NaLaOsH6 (space group F-43m, #216)
functional: RPA@r²SCAN
enthalpy of formation: -0.49 eV atom⁻¹

HfTi2C3 (space group P3m1)
functional: PBEsol
enthalpy of formation: -0.17 eV atom⁻¹

Pt6AuSb (space group Fm-3m, #225)
functional: PBEsol
enthalpy of formation: -0.09 eV atom⁻¹

TiGe (space group P63/mmc, #194)
functional: vdW-DF-C09
enthalpy of formation: -0.46 eV atom⁻¹

ordered Hg0.75Cd0.25S (space group P-43m, #215)
functional: PBEsol
enthalpy of formation: -0.31 eV atom⁻¹

ordered Hg0.25Mg0.75Se0.25Te0.75 (space group P3m1, #156)
functional: r2SCAN
enthalpy of formation: -0.92 eV atom⁻¹

PtPd3 (space group I4/mmm)
functional: PBEsol
enthalpy of formation: -0.02 eV atom⁻¹

MgSiN2 (space group R-3m, #166)
functional: LDA
remark: doubtful: it includes the strain energy of another functional's geometry
enthalpy of formation: -0.40 eV atom⁻¹

Cu2IrMg (space group P4/mmm, #123)
functional: PET-OMAD-S (machine-learned potential)
enthalpy of formation: -0.09 eV atom⁻¹

Sc2TiS4 (space group Cmmm, #65)
functional: WC
enthalpy of formation: -1.96 eV atom⁻¹

Hf3CuAl3Si2 (space group P-62m, #189)
functional: SCAN+rVV10
enthalpy of formation: -0.58 eV atom⁻¹

ordered InP0.25As0.5Sb0.25 (space group P-4m2, #115)
functional: WC
enthalpy of formation: -0.14 eV atom⁻¹

HfCuRhIn (space group F-43m, #216)
functional: rSCAN
remark: doubtful: it includes the strain energy of another functional's geometry
enthalpy of formation: -0.51 eV atom⁻¹

La2AuGe (space group Fm-3m, #225)
functional: SevenNet-l3i5 (machine-learned potential)
enthalpy of formation: -0.83 eV atom⁻¹

K2AuBrCl3 (space group Amm2)
functional: MACE-MPA-0 (machine-learned potential)
enthalpy of formation: -1.35 eV atom⁻¹

Sr2MgI6 (space group C2/m, #12)
functional: LDA
remark: doubtful: it includes the strain energy of another functional's geometry
enthalpy of formation: -1.81 eV atom⁻¹

ordered Sn0.25Si0.375Ge0.375 (space group Cm, #8)
functional: r2SCAN
enthalpy of formation: 0.12 eV atom⁻¹

CuAuZnSnSe4 (space group I-4, #82)
functional: BEEF-vdW
enthalpy of formation: -0.31 eV atom⁻¹

ordered Mg0.5Zn0.5Se (space group P-4m2, #115)
functional: PBEsol
enthalpy of formation: -0.92 eV atom⁻¹

SrCaIr2Fe2Sn4 (space group C222)
functional: optB86b-vdW
remark: not the ground state; doubtful: it includes the strain energy of another functional's geometry
enthalpy of formation: -0.21 eV atom⁻¹

AgAlSiSe4 (space group I-4, #82)
functional: MACE-MPA-0 (machine-learned potential)
enthalpy of formation: -0.54 eV atom⁻¹

Pt2Si3 (space group P63/mmc)
functional: PET-OMat-S (machine-learned potential)
enthalpy of formation: -0.54 eV atom⁻¹

Ti2AuZn (space group I4/mmm, #139)
functional: vdW-DF3-opt1
enthalpy of formation: -0.33 eV atom⁻¹

Au2CdHfSe2Te2 (space group Fmm2, #42)
functional: PBEsol
enthalpy of formation: -0.30 eV atom⁻¹